DFT results

hydroxylated m-HfO2(-111) slab with 2.3 singly coordinated and 2.3 bridge-bonded OH groups per nm² of surface, N atom (bonded to H, and to O and 2 Hf of the surface) of intact adsorbed NH, 0.76 nm⁻² coverage / r2SCAN ΔSCF on r2SCAN+rVV10 geometries (remark: its lab check passed, but had no case like this) / N 1s BE (vs. E_vac of the adsorbate-free surface, one-point calibration to experiment): 404.44 eV
bare (110)-oriented Mo, band of the C-H stretch of CH bonded to two C and Mo (one mode per cell) at the reacting site after the step RuCp2 → Ru(C5H5)* + C5H5*, 1.1 nm² supercell / rev-vdW-DF2 (remark: the product may have lower forms) / bond length averaged over the stretching bonds: 1.090 Å
reactant adduct in the vapor-phase protolysis step TaF5 + CH3CH2OH → Ta(CH3CH2O)F4 + HF, calculated as a singlet / ωB97X-D3(BJ) / entropy relative to the separated reactants at 298 K and 1 bar: -153.1 J/(mol K) / Σq_Hirshfeld (atoms of reactant 1): -0.29 e
(111)-oriented polar orthorhombic Hf0.5Zr0.5O2 (space group Pca2_1) between short-circuited (0001)-oriented ruthenium electrodes, 6 cation planes thick, ordered alloy, hcp Ru strained to fit the film, abrupt single-domain model, polarization counted from cubic fluorite, with Zr in place of all the outermost cations at its top interface, polarized away from the top interface / LDA on r2SCAN+rVV10 geometries (remark: not checked against measurements) / through-thickness electric field in the film (positive along P, negative against it): 1.1 MV/cm
amorphous In-Zn oxide (In:Zn = 1:5), O atom (bonded to 1 In and 3 Zn; 3.89 Å from the defect) at an O vacancy (charge +2; the missing O was bonded to 2 In and 2 Zn; nearest metals Zn at 2.0 Å, In at 2.4 Å, Zn at 2.6 Å, In at 2.9 Å and Zn at 3.3 Å) / HSE06 on r2SCAN geometries (remark: such values missed their lab check; a learned potential made the glass) / ¹⁷O quadrupolar coupling constant C_Q: 1.52 MHz
hydroxylated β-Ga2O3(010) at a terminal OH coverage of 5.8 nm⁻² and a bridging OH coverage of 5.8 nm⁻², O atom (in C2H5O; bonded to C, and to Ga of the surface; accepting an H bond from O) of the adsorbed product of the step OH* + EtOH → OEt* + H2O, 0.73 nm⁻² coverage / r2SCAN+rVV10 (remark: the product may have lower forms) / r(O-C): 1.42 Å / O–Ga(surf) bond length: 1.86 Å / H-bond distance as acceptor, measured to the H on the donor O: 1.61 Å / height above the topmost non-hydrogen atom of the adsorbate-free surface: -0.4 Å
the reaction (CH3)3CNH2* → CH3C(CH2)(CH3)NH2* + H* on Co(0001) / rev-vdW-DF2 (remark: not checked against measurements) / surface reaction energy ΔE, each adsorbate in its own cell: 0.10 eV
Ag interstitial in a-La2O3, averaged over the lowest-energy site in each cell / r2SCAN+rVV10 on r2SCAN geometries (remark: not checked against measurements; a learned potential made the glass) / (1+/1-) defect level above the top of the valence band: 2.24 eV